Computed values

Task: estimate the r2SCAN+rVV10 result for CaMnTe₂ (P3̄m1, no. 164).
Answer: mean Bader basin volume (Ca) 14.4 Å³, mean Bader basin volume (Mn) 14.3 Å³ and mean Bader basin volume (Te) 42.0 Å³